DFT results

Compound  System  Theory  Remark  Bond length averaged over the stretching bonds [Å]
SiO2(101) (α-cristobalite, 4.9 single silanols/nm²)  band of the O-H stretch of weakly hydrogen-bonded OH bonded to Si (the higher in wavenumber of 2 such; 2 modes per cell) at the reacting site after the step Sn-O-H* + HfCl4 → Sn-O-HfCl3* + HCl (earlier: SnCl4 binds at O-H and loses Cl as HCl, then H2O replaces the grafted group's Cl with OH, releasing HCl (three times)), slab model with a cell area of 1.6 nm²  DFT (PBEsol)  the product may have lower forms  0.979